Simulation summary

(0001)-oriented 4H-SiC surface bearing one H per top Si atom, recoil ejection of C from the surface, kick 50° from the outward normal at a random open azimuth to the C atom, which has 4 C-Si bonds to the surface and lies 2.10 Å below the highest atom, 0.98 nm² cell at 0 K
functional: RPBE on r2SCAN geometries
remark: not checked against measurements
energy to remove a neutral C atom to infinity without relaxation: 12.40 eV

wurtzite gallium(III) nitride (P63mc, hexagonal), nearest-neighbor V_Ga–Sc_Ga pair, charge 0, spin 3/2, about Cs symmetry, nucleus: Ga with 4 N at 1.92 to 1.95 Å, 1.92 Å from the atom with the most spin, mean of 2 alike
functional: r2SCAN on HSE06 geometries
remark: the isotropic part lacks core polarization; in a test radical the isotropic part was over 25% off the all-electron value
A_iso(⁶⁹Ga): -34.6 MHz
⁶⁹Ga anisotropic hyperfine parameter b (A∥ = a + 2b): -0.25 MHz

monoclinic HfO2(010) between TiN(001) electrodes with 7.5 more O per nm², Ti atom (bonded to 4 N at 1.93 to 2.19 Å and 1 C at 2.08 Å; bonded to the added C; 0.3 Å into the electrode from the electrode's outer plane) at C on O's site (1.0 Å outside the electrode's outer plane) in a stack
functional: r2SCAN ΔSCF
remark: atoms' shifts narrowly missed their lab check; one small model of the interface; includes a wider rearrangement of the stack; atoms move off their sites
Ti 2p binding energy shift with respect to the same atom without the defect: -0.45 eV

amorphous oxide of In and Zn in the atomic ratio 2:1, Zn atom (bonded to 4 O; 2.46 Å from the defect) at interstitial H (charge -1; as a hydroxyl; nearest metals Zn at 2.5 Å, In at 2.5 Å, Zn at 2.5 Å, In at 2.9 Å and Zn at 3.1 Å)
functional: r2SCAN meta-GGA
remark: not checked against measurements; a learned potential made the glass; it may ionize in a larger cell; metals trap two of the electrons, and in HSE06 such forms are almost never as stable as charge +1; without the cell's charged background, about 0.2 eV higher per unit of positive charge; with the core hole its sign may differ
ΔEB(Zn 1s, initial state) with respect to the pristine-film Zn average: -0.38 eV
initial-state Zn 1s core-level binding energy shift relative to the same atom in the defect-free structure: 0.17 eV

amorphous Ga-Zn oxide (Ga:Zn = 1:2), Zn atom (with a share of the trapped electrons; neighbours O at 2.01, 2.14 and 2.19 Å; nearest metal Zn at 2.46 Å; 1.97 Å from the defect) at an O vacancy (charge 0; the missing O was bonded to 4 Zn; nearest metals Zn at 1.7 Å, Zn at 1.8 Å, Zn at 2.0 Å, Zn at 3.1 Å and Zn at 3.3 Å)
functional: LAK on r2SCAN geometries
remark: such values missed their lab check; a learned potential made the glass
⁶⁷Zn quadrupole coupling constant (C_Q): 31.3 MHz
asymmetry parameter of the nuclear quadrupole interaction: 0.69

alpha-cristobalite SiO2 (101) surface carrying 4.9 × 10¹⁴ single silanols/cm², band of the O-H stretch of hydrogen-bonded OH bonded to Si (one mode per cell) at the reacting site before the step O-HfCl3* + N2H4 → O-HfCl2(NHNH2)* + HCl (earlier: HfCl4 binds at O-H and loses Cl as HCl), 1.6 nm² cell
functional: r2SCAN+rVV10
remark: such values missed their lab check in r2SCAN+rVV10; rough for a hydrogen-bonded group
fundamental frequency in the Morse oscillator model: 3417 cm⁻¹

third transition state for neutral hydrolysis of the Si-O bond of SiF3-OSiH3, a cluster model of SiO2, in pure water, 4 further explicit waters, in pure water, associative path; at this point: Si-O breaks and H transfer
functional: ωB97M-V/SMD//B3LYP-D4
Wiberg bond order (WBO) of the silicon–oxygen bond to the leaving group: 0.14
IAO net charge q(Si) of the central atom: 2.07 e
leaving-oxygen IAO charge: -0.89 e

a-In2O3, O atom (bonded to 4 In; 2.48 Å from the defect) at an O vacancy (charge +2; the missing O was bonded to 3 In; nearest metals In at 2.1 Å, In at 2.2 Å, In at 2.5 Å, In at 3.4 Å and In at 3.8 Å)
functional: LAK on r2SCAN geometries
remark: such values missed their lab check; a learned potential made the glass
¹⁷O quadrupole coupling constant (C_Q): 3.03 MHz

reactant complex of the gas-phase abstraction MoCp2Cl2 + SiH3 → MoCp2Cl + SiH3Cl, doublet
functional: PW6B95-D3(BJ)//ωB97X-D3(BJ)
remark: not checked against measurements
ΔH_298 with respect to the isolated reactants: -16.4 kJ/mol

interstitial O near the interfaces of Hf0.5Zr0.5O2 over SiO2 on Si(001), 1.5 Å into the amorphous SiO2 from interface 2, the first interface of SiO2 with Hf0.5Zr0.5O2, bonded to 1 O + 1 Si at charge 0, bonded to 2 Si at charge -2
functional: HSE06 hybrid DFT
remark: one site in one model; the defect moves or rebonds away from this site; its depth differs with its charge
integrated spin density in charge state -1: 1 Bohr magnetons
O–Si bond length, the shortest bond of the O atom, in charge state -1: 1.667 Å
IAO charge of the O atom, charge state -1: -0.69 e
largest Hirshfeld atomic magnetic moment, on O, in charge state -1: 0.55 Bohr magnetons

gas-phase protolysis SiH(CH3)3 + CH3C(O)OH → Si(CH3)3(OC(CH3)(O)) + H2
functional: CCSD(T)//ωB97X-D3(BJ)
remark: the same calculation in ωB97M-V missed its lab check on activation energies
enthalpy barrier at 298 K with respect to the free reactants on the singlet potential energy surface: 115.2 kJ/mol

amorphous InGaZnO4 of low density (4.75 g/cm³), O atom (of those within 4 Å) whose 1s level changes most at an O vacancy holding two H (charge 0)
functional: r2SCAN ΔSCF
remark: not checked against measurements; a learned potential made the glass; some sites include a lasting rearrangement of the glass
O 1s XPS binding-energy shift from the element's mean in the defect-free film (10-site average): -0.12 eV
O 1s BE shift vs. the defect-free film's O mean (lowest of 10 sites): -0.86 eV
O 1s core-level shift (CLS) from the mean O 1s BE of the defect-free film, maximum across 10 sites: 0.62 eV
1-standard-deviation spread of the O 1s XPS chemical shift over 10 sites: 0.41 eV